First-principles data

| crystal | symmetry | system | theory | result |
|---|---|---|---|---|
| Ca2Zn4AlGa3 | C222, #21 | lattice parameters set to Ca2Zn4AlSn3 values | r2SCAN | density of states N(E) averaged over approximately E_F ± 0.2 eV 0.380 states/eV per atom |
| Pb2S3 | P21/c, #14 | - | r2SCAN | formation energy from the elements -0.3 eV/atom |
| Sc2FeVO6 | R3 | -2.4% biaxial strain in the (0001) plane | HSE06 | cell volume per atom 11 A^3/atom |
| ZrNbRu2Co2 | Imm2, #44 | - | PBEsol | formation energy from the elements -0.2 eV/atom |